Crystal; Space group; Functional; Visible light transmittance of a film 200 nm thick [%]
1T-VS2; P-3m1; DFT-r2SCAN; 0.0